DFT results

SrHf3As4 in P6_3/mmc was studied in HISS, where its density of electronic states g(E) within roughly 0.4 eV on either side of the Fermi level equals 0.272 states/eV per atom. Hg2PoTe in P4/mmm was studied in SCAN, where its calculated bandgap energy equals 0.0 eV. Neutral V_{Ir} in Ca3Ir2Ga in R-3c (supercell size: 24 atoms) was studied in GGA-PBEsol, where its density of electronic states g(E) within roughly 0.4 eV on either side of the Fermi level equals 0.541 states/eV per atom. A neutral Al vacancy (site 1 of 4) in Ti3Al7 in P-1 (30-atom cell) was studied in r²SCAN, where its density of electronic states g(E) within roughly 0.4 eV on either side of the Fermi level equals 0.447 states/eV per atom. Neutral Co_{Cu} (next to 4 Co and 8 Cu) in CoAgCu6 in P4/mmm (supercell size: 32 atoms) was studied in GGA-PBEsol, where its density of electronic states g(E) within roughly 0.4 eV on either side of the Fermi level equals 0.674 states/eV per atom, its electron spin polarization in an energy window around EF equals -54.36 %, its total spin magnetic moment of the cell equals 6.737 μ_B and its largest on-site spin moment equals 1.699 μ_B. Within r²SCAN, TiIrPt2 in P4/mmm is found to have a lattice constant a of 3.858 Å and a lattice constant c of 3.958 Å. Within GGA-PBEsol, perovskite YCrO3 (remark: not the ground state) is found to have a calculated bandgap energy of 1.0 eV. Fe4Co6Ni5Pd in P1 was studied in MACE-MPA-0 (machine-learned potential), where its Debye temperature ΘD from the average sound velocity equals 443.6 K.